intermetallic Hf3Pt2AuZn3 (P-62m, No. 189)
functional: r²SCAN
3d-projected electron count per Zn site in the occupied bands: 9.9
centre of gravity of the occupied Zn 3d states with respect to the Fermi energy: -7.44 eV

intermetallic MgPd8Al2 (Immm, No. 71)
functional: r²SCAN
4d-projected electron count per Pd site in the occupied bands: 9.4
centre of gravity of the occupied Pd 4d states with respect to the Fermi energy: -2.70 eV
3p-projected electron count per Al site in the occupied bands: 2.0
centre of gravity of the occupied Al 3p states with respect to the Fermi energy: -3.64 eV

Cs2PtHgH6 (cesium platinum mercury hydride) (P-3m1, No. 164)
functional: r²SCAN
1s-projected electron count per H site in the occupied bands: 1.3
band center ε_1s − E_VBM of occupied H states: -1.79 eV

ScRu6Ga5 (Immm)
functional: r²SCAN
4p-projected electron count per Ga site in the occupied bands: 2.1
centre of gravity of the occupied Ga 4p states with respect to the Fermi energy: -3.60 eV

intermetallic Sr2MgIr3Sn4 (P-4m2, No. 115)
functional: r²SCAN
5d-projected electron count per Ir site in the occupied bands: 8.3
centre of gravity of the occupied Ir 5d states with respect to the Fermi energy: -2.35 eV
5s-projected electron count per Sn site in the occupied bands: 1.5
centre of gravity of the occupied Sn 5s states with respect to the Fermi energy: -7.82 eV
5p-projected electron count per Sn site in the occupied bands: 3.1
centre of gravity of the occupied Sn 5p states with respect to the Fermi energy: -3.04 eV

Li2TiGeO5 (P4/nmm)
functional: r²SCAN
2p-projected electron count per O site in the occupied bands: 5.0
band center ε_2p − E_VBM of occupied O states: -2.09 eV

BaLaPt8B2 (P6/mmm)
functional: r²SCAN
5p-projected electron count per Ba site in the occupied bands: 5.9
centre of gravity of the occupied Ba 5p states with respect to the Fermi energy: -12.75 eV
5d-projected electron count per La site in the occupied bands: 2.0
centre of gravity of the occupied La 5d states with respect to the Fermi energy: -4.12 eV
4f-projected electron count per La site in the occupied bands: 0.2
centre of gravity of the occupied La 4f states with respect to the Fermi energy: -3.04 eV

Ag2BeSiO4 (Pca21, No. 29)
functional: r²SCAN
4d-projected electron count per Ag site in the occupied bands: 9.9
band center ε_4d − E_VBM of occupied Ag states: -2.04 eV
3p-projected electron count per Si site in the occupied bands: 1.0
band center ε_3p − E_VBM of occupied Si states: -5.35 eV
2p-projected electron count per O site in the occupied bands: 5.1
band center ε_2p − E_VBM of occupied O states: -3.71 eV

KPu2Cl6 (potassium plutonium chloride) (P-31m, No. 162)
functional: r2SCAN+U
3p-projected electron count per Cl site in the occupied bands: 5.4
band center ε_3p − E_VBM of occupied Cl states: -5.15 eV

YbPtSb (F-43m)
functional: r²SCAN
5d-projected electron count per Yb site in the occupied bands: 2.1
4f-projected electron count per Yb site in the occupied bands: 13.5
centre of gravity of the occupied Yb 4f states with respect to the Fermi energy: -1.04 eV
5d-projected electron count per Pt site in the occupied bands: 9.1
centre of gravity of the occupied Pt 5d states with respect to the Fermi energy: -3.14 eV
5s-projected electron count per Sb site in the occupied bands: 1.4

La6Pt2AuN (lanthanum platinum gold nitride) (P21/c, No. 14)
functional: r²SCAN
5d-projected electron count per Au site in the occupied bands: 9.5
centre of gravity of the occupied Au 5d states with respect to the Fermi energy: -5.39 eV
2p-projected electron count per N site in the occupied bands: 3.9
centre of gravity of the occupied N 2p states with respect to the Fermi energy: -3.06 eV

CsCuHgSe2 (cesium copper mercury selenide) (Cmme, No. 67)
functional: r2SCAN+rVV10
4p-projected electron count per Se site in the occupied bands: 5.0
band center ε_4p − E_VBM of occupied Se states: -2.37 eV

Ca3HfRh4 (P4/mmm)
functional: r²SCAN
5d-projected electron count per Hf site in the occupied bands: 2.8
centre of gravity of the occupied Hf 5d states with respect to the Fermi energy: -2.94 eV
4d-projected electron count per Rh site in the occupied bands: 8.7
centre of gravity of the occupied Rh 4d states with respect to the Fermi energy: -1.96 eV

Hf2ZrPd3 (P4/mmm)
functional: r²SCAN
5d-projected electron count per Hf site in the occupied bands: 2.9
centre of gravity of the occupied Hf 5d states with respect to the Fermi energy: -2.96 eV
4d-projected electron count per Zr site in the occupied bands: 2.9
centre of gravity of the occupied Zr 4d states with respect to the Fermi energy: -1.91 eV
4d-projected electron count per Pd site in the occupied bands: 9.2
centre of gravity of the occupied Pd 4d states with respect to the Fermi energy: -4.01 eV

Ba2GaSe4 (barium gallium selenide) (P21/m, No. 11)
functional: r2SCAN+rVV10
5p-projected electron count per Ba site in the occupied bands: 6.0
centre of gravity of the occupied Ba 5p states with respect to the Fermi energy: -12.65 eV
4s-projected electron count per Ga site in the occupied bands: 1.0
centre of gravity of the occupied Ga 4s states with respect to the Fermi energy: -7.54 eV
4p-projected electron count per Ga site in the occupied bands: 1.9
4p-projected electron count per Se site in the occupied bands: 4.9

CaRhAs (calcium rhodium arsenide) (P213, No. 198)
functional: r²SCAN
4d-projected electron count per Rh site in the occupied bands: 8.6
centre of gravity of the occupied Rh 4d states with respect to the Fermi energy: -2.46 eV
4s-projected electron count per As site in the occupied bands: 1.6
centre of gravity of the occupied As 4s states with respect to the Fermi energy: -11.59 eV
4p-projected electron count per As site in the occupied bands: 3.9
centre of gravity of the occupied As 4p states with respect to the Fermi energy: -3.71 eV

La3ZrN4 (lanthanum zirconium nitride) (Cmmm, No. 65)
functional: r²SCAN
2p-projected electron count per N site in the occupied bands: 4.0
centre of gravity of the occupied N 2p states with respect to the Fermi energy: -2.78 eV

LiEu3O4 (lithium europium oxide) (Pnma, No. 62)
functional: r²SCAN
5d-projected electron count per Eu site in the occupied bands: 1.0
centre of gravity of the occupied Eu 5d states with respect to the Fermi energy: -4.49 eV
4f-projected electron count per Eu site in the occupied bands: 6.7
centre of gravity of the occupied Eu 4f states with respect to the Fermi energy: -0.51 eV
2p-projected electron count per O site in the occupied bands: 4.9
centre of gravity of the occupied O 2p states with respect to the Fermi energy: -4.22 eV

ZnInAlTe4 (zinc indium aluminum telluride) (I-4, No. 82)
functional: r2SCAN+rVV10
5s-projected electron count per Te site in the occupied bands: 1.7
band center ε_5s − E_VBM of occupied Te states: -10.87 eV
5p-projected electron count per Te site in the occupied bands: 4.5
band center ε_5p − E_VBM of occupied Te states: -2.29 eV

WIr2Zn (P4/mmm)
functional: r²SCAN
5d-projected electron count per W site in the occupied bands: 4.8
centre of gravity of the occupied W 5d states with respect to the Fermi energy: -3.36 eV
5d-projected electron count per Ir site in the occupied bands: 8.1
centre of gravity of the occupied Ir 5d states with respect to the Fermi energy: -3.17 eV
3d-projected electron count per Zn site in the occupied bands: 10
centre of gravity of the occupied Zn 3d states with respect to the Fermi energy: -7.22 eV

Li2GaBO4 (I-4, No. 82)
functional: r²SCAN
2p-projected electron count per O site in the occupied bands: 5.0
band center ε_2p − E_VBM of occupied O states: -2.20 eV

intermetallic NiPt4Cu4 (I4/mmm, No. 139)
functional: r²SCAN
3d-projected electron count per Ni site in the occupied bands: 8.8
centre of gravity of the occupied Ni 3d states with respect to the Fermi energy: -1.68 eV
5d-projected electron count per Pt site in the occupied bands: 9.1
centre of gravity of the occupied Pt 5d states with respect to the Fermi energy: -3.35 eV
3d-projected electron count per Cu site in the occupied bands: 9.8
centre of gravity of the occupied Cu 3d states with respect to the Fermi energy: -2.56 eV

intermetallic Mn2CoAu (P4/mmm, No. 123)
functional: r²SCAN
3d-projected electron count per Mn site in the occupied bands: 5.6
centre of gravity of the occupied Mn 3d states with respect to the Fermi energy: -2.65 eV
3d-projected electron count per Co site in the occupied bands: 7.9
centre of gravity of the occupied Co 3d states with respect to the Fermi energy: -1.99 eV
5d-projected electron count per Au site in the occupied bands: 9.7
centre of gravity of the occupied Au 5d states with respect to the Fermi energy: -5.26 eV

RbTl2TiBr6 (rubidium thallium titanium bromide) (P-1, No. 2)
functional: r2SCAN+U+rVV10
4p-projected electron count per Rb site in the occupied bands: 6.0
band center ε_4p − E_VBM of occupied Rb states: -10.36 eV
6s-projected electron count per Tl site in the occupied bands: 2.0
band center ε_6s − E_VBM of occupied Tl states: -4.27 eV
6p-projected electron count per Tl site in the occupied bands: 0.8
3d-projected electron count per Ti site in the occupied bands: 2.4